Calculated properties

r2SCAN+rVV10 predicts that amorphous In47Zn27W16Ga10 oxide (remark: a learned potential made the glass) has a density ρ of 6.557 g/cm³, an elastic modulus (E) of 86.2 GPa, an average cation coordination number of 5.16, a mean bond distance of 2.045 Å and a formation energy of -1.88 eV atom⁻¹.

r2SCAN with HSE06's shift gives Si0.75Y0.25O0.341N1.023 glass (remark: a learned potential made the glass) a computed Tauc optical gap of 4.26 eV and a n at 633 nm of 2.037.

r2SCAN+rVV10 gives 48.4Ta2O5-41.3TiO2-10.3La2O3 glass (mol%) (remark: a learned potential made the glass) a density ρ of 6.668 g/cm³, an elastic modulus (E) of 92.2 GPa, an average cation coordination number of 5.89, a mean bond distance of 2.051 Å and a formation energy of -3.19 eV atom⁻¹.

r2SCAN meta-GGA gives 64.5In2O3-17.3Ga2O3-18.2SiO2 glass (mol%) (remark: a learned potential made the glass) a static dielectric constant of 13.5.

r2SCAN meta-GGA gives 63HfO2-37ZnO glass (mol%) (remark: a learned potential made the glass) a static dielectric constant of 17.4.

r2SCAN meta-GGA gives 69.3HfO2-24.2Al2O3-6.5Nb2O5 glass (mol%) (remark: a learned potential made the glass) a static dielectric constant of 15.0.

r2SCAN with HSE06's shift gives Zr0.34Si0.26Hf0.23Ba0.17O1.135N0.463 glass (remark: a learned potential made the glass) a computed Tauc optical gap of 3.87 eV and a n at 633 nm of 2.121.

r2SCAN meta-GGA predicts that 43.6SnO2·21.2In2O3·35.2ZnO glass (remark: a learned potential made the glass) has a static dielectric constant of 15.5.

r2SCAN+rVV10 predicts that amorphous Al39Hf33Zr28 oxynitride with 15% N (remark: a learned potential made the glass) has a density ρ of 6.255 g/cm³, an elastic modulus (E) of 149 GPa, an average cation coordination number of 5.62, a mean bond distance of 2.033 Å and a formation energy of -3.18 eV atom⁻¹.

r2SCAN meta-GGA gives Ge10Si5S85 glass (remark: a learned potential made the glass) a static dielectric constant of 4.81.

r2SCAN meta-GGA gives 50Y2O3-22Nb2O5-20Al2O3-8La2O3 glass (mol%) (remark: a learned potential made the glass) a static dielectric constant of 20.6.

r2SCAN meta-GGA predicts that 22.4PbO-8.8Al2O3-8.8La2O3-60TeO2 glass (mol%) (remark: a learned potential made the glass) has a static dielectric constant of 18.5.

r2SCAN meta-GGA predicts that Si50Ge12Se38 glass (remark: a learned potential made the glass) has a static dielectric constant of 11.2.

r2SCAN meta-GGA gives 75SiO2-25MgO glass (mol%) (remark: a learned potential made the glass) a static dielectric constant of 5.34.

r2SCAN with HSE06's shift gives Al0.37Hf0.35Zr0.28O1.507N0.205 glass (remark: a learned potential made the glass) a computed Tauc optical gap of 4.44 eV and a n at 633 nm of 2.079.

r2SCAN+rVV10 predicts that 56.5Al2O3-15.7P2O5-13B2O3-14.8SiO2 glass (mol%) (remark: a learned potential made the glass) has a density ρ of 2.869 g/cm³, an elastic modulus (E) of 119 GPa, an average cation coordination number of 4.32, a mean bond distance of 1.713 Å and a formation energy of -2.94 eV atom⁻¹.